Simulation summary

polar orthorhombic (Pca21) HfO2 with Sc on 12.5% of the cation sites and Mo on 6.25% of the cation sites (stress-free, one quasi-random Hf26Sc4Mo2O64 cell) was studied in PBEsol, where its average low-frequency dielectric constant at constant strain equals 24.3, its κ along the long axis a (static, fixed strain) equals 20.6, its εb at fixed strain (static) equals 26.9 and its static dielectric constant parallel to the polarization axis c at constant strain equals 25.3.
Sn-doped monoclinic Hf0.5Zr0.5O2 (P21/c) with 6.25% of cation sites substituted (epitaxially strained to the (111) plane of the polar phase at -2% biaxial strain, in its own lowest-energy orientation, single Hf15Zr15Sn2O64 SQS) was studied in PBEsol (remark: not checked against measurements; the monoclinic phase is strongly distorted), where its average low-frequency dielectric constant at constant strain equals 21.6, its static permittivity normal to the film at fixed strain, with its long axis at about 55° to the film's normal, its twofold axis at about 55° to the film's normal and the normal within its acute angle equals 20.8, its average high-frequency dielectric constant ε∞ equals 5.10, its smallest principal component of the clamped static dielectric tensor equals 16.0, its intermediate principal value of the clamped static dielectric tensor equals 21.2 and its largest principal static dielectric constant at fixed strain equals 27.5.
Within r2SCAN+rVV10, V- and N-doped o-HfO2 (Pca2₁), V on 12.5% of cation sites and N on 6.25% of anion sites (σ = 0, single SQS configuration, Hf28V4O60N4) is found to have an average low-frequency dielectric constant at constant strain of 25.5, a κ along the long axis a (static, fixed strain) of 19.6, an εb at fixed strain (static) of 28.2 and a static dielectric constant parallel to the polarization axis c at constant strain of 28.7.
Within LDA, monoclinic HfO2, space group P21/c, with Sr on 6.25% and Ta on 12.5% of cation sites (σ = 0, single SQS configuration, Hf26Ta4Sr2O64) is found to have an average low-frequency dielectric constant at constant strain of 18.6, a smallest principal component of the clamped static dielectric tensor of 14.9, an intermediate principal value of the clamped static dielectric tensor of 19.6 and a largest principal static dielectric constant at fixed strain of 21.3.
tetragonal (P42/nmc) HfO2 with Y on 12.5% of the cation sites and compensating vacancies on 3.12% of the O sites (clamped to the polar phase's (001) plane at +2% biaxial strain, in its own lowest orientation, one quasi-random Hf28Y4O62 cell) was studied in r2SCAN+rVV10 (remark: this method missed its lab check; the tetragonal cell is distorted, and is tetragonal only on average), where its average low-frequency dielectric constant at constant strain equals 22.6, its static κ normal to the film at fixed strain, in-plane fourfold axis equals 24.0, its smallest principal component of the clamped static dielectric tensor equals 18.1, its intermediate principal value of the clamped static dielectric tensor equals 23.3 and its largest principal static dielectric constant at fixed strain equals 26.4.
Within HSE06, Sc- and H-doped o-Hf0.5Zr0.5O2 (Pca2₁), Sc on 6.25% of cation sites and H on 3.12% of anion sites (σ = 0, single SQS configuration, Hf15Zr15Sc2O62H2) is found to have an average low-frequency dielectric constant at constant strain of 22.2, a κ along the long axis a (static, fixed strain) of 19.3, an εb at fixed strain (static) of 23.4 and a static dielectric constant parallel to the polarization axis c at constant strain of 23.8.
Within LDA, rs-CaO (16-f.u. supercell, 8 Ca replaced with Ba) (single SQS realization, relaxed to zero stress then held at constant strain, P1 symmetry, a ≤ b ≤ c in the pseudocubic frame, monodomain state at 0 K) (remark: the same calculation in r2SCAN+rVV10 missed its lab check) is found to have a mean static dielectric constant ε0 of 24.2, a static εr (E ∥ a) of 24.1, a total (electronic + ionic) dielectric constant along b of 29.4 and a c-axis static κ of 19.2.
Within LDA, monoclinic Hf0.5Zr0.5O2, space group P21/c, with Ca on 3.12% and W on 3.12% of cation sites (σ = 0, single SQS configuration, Hf15Zr15CaWO64) is found to have an average low-frequency dielectric constant at constant strain of 19.0, a smallest principal component of the clamped static dielectric tensor of 15.4, an intermediate principal value of the clamped static dielectric tensor of 19.8 and a largest principal static dielectric constant at fixed strain of 21.7.
Within LDA, tetragonal (P42/nmc) Hf0.5Zr0.5O2 co-doped with 12.5 at.% Al and 6.25 at.% Mo (cation basis) (σ = 0, single SQS configuration, Hf13Zr13Al4Mo2O64) (remark: the same calculation in r2SCAN+rVV10 missed its lab check; the tetragonal cell is distorted, and is tetragonal only on average) is found to have an average low-frequency dielectric constant at constant strain of 29.8, a smallest principal component of the clamped static dielectric tensor of 20.0, an intermediate principal value of the clamped static dielectric tensor of 31.4 and a largest principal static dielectric constant at fixed strain of 38.1.
Within HSE06, o-ZrO2 (Pca2_1) anion-codoped with N (1.56% of the anion sites) and H (1.56% of the anion sites) (unstrained Zr32O62NH supercell) is found to have an average low-frequency dielectric constant at constant strain of 24.7, a κ along the long axis a (static, fixed strain) of 21.2, an εb at fixed strain (static) of 26.0 and a static dielectric constant parallel to the polarization axis c at constant strain of 26.8.
Within r2SCAN+rVV10 with PBEsol's Born charges and ε∞, perovskite BaTiO3 with 1 K for Ba and 1 Nb for Ti in 8 formula units (one quasi-random cell, stress-free, space group Cm, pseudocubic axes a ≤ b ≤ c, single domain at 0 K and fixed strain) (remark: this method missed its lab check; the cell is polar, so this may be a frozen ferroelectric's response) is found to have a mean static dielectric constant ε0 of 60.5, a static εr (E ∥ a) of 65.7, a total (electronic + ionic) dielectric constant along b of 65.7 and a c-axis static κ of 50.2.
Within PBEsol, Sc,V-codoped polar orthorhombic HfO2 (Pca2₁) with 9.38% Sc and 9.38% V on the cation sites (σ = 0, single SQS configuration, Hf26Sc3V3O64) is found to have an average low-frequency dielectric constant at constant strain of 30.0, a κ along the long axis a (static, fixed strain) of 26.1, an εb at fixed strain (static) of 32.4 and a static dielectric constant parallel to the polarization axis c at constant strain of 31.3.
polar orthorhombic (Pca21) HfO2 with Ca on 6.25% of the cation sites and Ta on 12.5% of the cation sites (stress-free, one quasi-random Hf26Ta4Ca2O64 cell) was studied in r²SCAN (remark: the atoms moved further after the cell was relaxed, which leaves some stress), where its average low-frequency dielectric constant at constant strain equals 23.8, its κ along the long axis a (static, fixed strain) equals 20.5, its εb at fixed strain (static) equals 26.5 and its static dielectric constant parallel to the polarization axis c at constant strain equals 24.4.
yttrium- and germanium-doped Pca2_1 HfO2 with the two dopants on 12.5% and 6.25% of the cation sites respectively and 3.12% of the O sites vacant for charge compensation (σ = 0, single SQS configuration, Hf26Y4Ge2O62) was studied in PBEsol, where its average low-frequency dielectric constant at constant strain equals 24.1, its κ along the long axis a (static, fixed strain) equals 20.4, its εb at fixed strain (static) equals 24.6 and its static dielectric constant parallel to the polarization axis c at constant strain equals 27.5.
Within HSE06, O-deficient Mg-doped monoclinic ZrO2 (P21/c), 3.12% of cations replaced by Mg, 1.56% of O sites vacant to balance the dopant and 3.12% more vacant and uncompensated (σ = 0, single SQS configuration, Zr31MgO61) (remark: not checked against measurements) is found to have an average low-frequency dielectric constant at constant strain of 19.0, an average high-frequency dielectric constant ε∞ of 4.91, a smallest principal component of the clamped static dielectric tensor of 16.4, an intermediate principal value of the clamped static dielectric tensor of 19.7 and a largest principal static dielectric constant at fixed strain of 21.0.
polar orthorhombic (Pca21) ZrO2 with Al on 12.5% of the cation sites and compensating vacancies on 3.12% of the O sites, with the dopants clustered on neighbouring sites (stress-free, Zr28Al4O62 cell) was studied in r²SCAN, where its average low-frequency dielectric constant at constant strain equals 28.9, its κ along the long axis a (static, fixed strain) equals 20.6, its εb at fixed strain (static) equals 27.5 and its static dielectric constant parallel to the polarization axis c at constant strain equals 38.5.